crystal & symmetry & case & method & remark & net magnetic moment μ [Bohr magnetons per atom] & experimental value \\
\hline
RuCoSi2 & P21 & -3% biaxial strain in the (001) plane & r2SCAN & - & 0.25 & - \\
RhCo & Pm-3m & - & WC & - & 1.59 & - \\
orthorhombic LaCo5P3 & Cmcm & - & PBE & - & 0.00 & - \\
monoclinic FeCo3 & C2/m & - & r2SCAN & - & 2.03 & - \\
VNbO4 & P-4m2 & - & WC & - & 0.33 & - \\
B2 CoFe & Pm-3m & - & PBEsol & - & 2.26 & saturation moment per atom 2.5 μB (0 K) \\
La2MnAlO6 & P4/mmm & - & LDA & - & 0.25 & - \\
rhombohedral Ba2LaRuO6 & R-3 & at p = 2.5 GPa & PBEsol & - & 0.30 & - \\
orthorhombic CaNiV2O7 & Pmmn & - & PBE+U & - & 0.18 & - \\
TiBiFe2O6 & R3 & +3.38% shear strain between [11-20] and [0001] & r2SCAN & not the ground state & 0.90 & - \\
tolbachite (CuCl2) & C2/m & - & rev-vdW-DF2 & - & 0.00 & - \\
cubic perovskite potassium nickel trifluoride & Pm-3m & under uniaxial strain of +1.2% in the [110] direction & PBEsol+U & - & 0.00 & - \\
monoclinic LiMn2N2F2 & Cm & +1% equibiaxial strain in (001), other strain components zero & PBE & not the ground state & 1.00 & - \\
Cr2OSe & P-4m2 & spins alternating (100) planes & LDA & - & 0.00 & - \\
trigonal lanthanum titanium trioxide (LaTiO3) & P3m1 & keeping the LaYO3 lattice & LDA & - & 0.16 & unstrained LaTiO3 (phase not stated): saturation moment per atom 0.0014 μB (polycrystal, 4.2 K, weak ferromagnet, approximate value) \\
ScFe6Ge6 & P6/mmm & +2.25% shear strain between [1-100] and [11-20] & PBE & - & 0.83 & - \\